Simulation summary

Crystal; Symmetry; System; Method; Remark; Result
orthorhombic Al3P2Sb; Immm; -; HSE; -; near-Fermi-level density of states (DOS, window half-width ≈ 0.2 eV) 0.183 states/eV per atom
tetragonal Fe2ZnSi; P4/mmm; +4.5% uniaxial strain along [001], other dimensions held; PBEsol+SOC; -; "near-Fermi-level density of states (DOS, window half-width ≈ 0.2 eV) 0.978 states/eV per atom; maximum spin magnetic moment on a single atom 0.762 μ_B; maximum magnitude of the site-projected orbital moment 0.034 μ_B"
tetragonal Nb2Au; I4/mcm; -; revTPSS; -; near-Fermi-level density of states (DOS, window half-width ≈ 0.2 eV) 0.955 states/eV per atom
MgZr3O; Cmcm; -; HSE; -; near-Fermi-level density of states (DOS, window half-width ≈ 0.2 eV) 0.418 states/eV per atom
cubic CoRhAl; F-43m; on the lattice of CoCuAl; r²SCAN; -; "near-Fermi-level density of states (DOS, window half-width ≈ 0.2 eV) 0.731 states/eV per atom; mean carrier speed at the Fermi energy 3.540 10⁵ m/s; spin polarisation of the electronic states near the Fermi level -57.59 %; maximum spin magnetic moment on a single atom 1.932 μ_B"
monoclinic CdAsP; C2; at 2 GPa; HSE; -; near-Fermi-level density of states (DOS, window half-width ≈ 0.2 eV) 0.241 states/eV per atom
tetragonal Cu2ZnPbSe4; I-42m; -; vdW-DF-cx; -; near-Fermi-level density of states (DOS, window half-width ≈ 0.2 eV) 0.352 states/eV per atom
trigonal Zr3Se2Te4; P-3m1; -; vdW-DF3-opt1; -; near-Fermi-level density of states (DOS, window half-width ≈ 0.2 eV) 0.313 states/eV per atom
SrNiGa6; P4/mmm; on the lattice of CaNiGa6; GGA-PBEsol; -; "near-Fermi-level density of states (DOS, window half-width ≈ 0.2 eV) 0.263 states/eV per atom; polycrystalline shear modulus in the Voigt-Reuss-Hill approximation 44.02 GPa; VRH Young's modulus 113.1 GPa; c11 153.7 GPa; c12 42.82 GPa; c13 62.73 GPa"
orthorhombic Sc2ZrNiCu2Al3; Amm2; +0.75% biaxial strain in the (100) plane; GGA-PBEsol; -; "near-Fermi-level density of states (DOS, window half-width ≈ 0.2 eV) 0.543 states/eV per atom; energy difference ΔE with respect to the unstrained lattice 0.126 meV atom⁻¹; direction-averaged in-plane stress σ_ip (positive for tension) 0.522 GPa"
V2S3; R-3c; -; r2SCAN+SOC; doubtful: the average over energy may be far from the value at the Fermi level itself, and can even change the other way; near-Fermi-level density of states (DOS, window half-width ≈ 0.2 eV) 0.614 states/eV per atom
tetragonal MoPd5Si4; P4/mmm; -; r²SCAN; -; "near-Fermi-level density of states (DOS, window half-width ≈ 0.2 eV) 0.433 states/eV per atom; polycrystalline shear modulus in the Voigt-Reuss-Hill approximation 36.89 GPa; VRH Young's modulus 103.8 GPa; c11 229.7 GPa; c12 157.1 GPa; c13 171.1 GPa"
Ag4AlSnSb2; P-4m2; on the lattice of Ag4InSnSb2; rMS-RPBEl; -; near-Fermi-level density of states (DOS, window half-width ≈ 0.2 eV) 0.329 states/eV per atom
tetragonal MgInSnPb; P4mm; -; r²SCAN; -; near-Fermi-level density of states (DOS, window half-width ≈ 0.2 eV) 0.403 states/eV per atom
orthorhombic ScNiC2; Amm2; -; GGA-PBEsol; -; "near-Fermi-level density of states (DOS, window half-width ≈ 0.2 eV) 0.359 states/eV per atom; mean carrier speed at the Fermi energy 3.063 10⁵ m/s; polycrystalline shear modulus in the Voigt-Reuss-Hill approximation 105.0 GPa; VRH Young's modulus 265.0 GPa; Voigt-Reuss-Hill Poisson ratio ν_VRH 0.263; v_L (polycrystal) 7.985 km s⁻¹"
Pb3SeTe2; Cmmm; at 4 GPa; r²SCAN; -; near-Fermi-level density of states (DOS, window half-width ≈ 0.2 eV) 0.473 states/eV per atom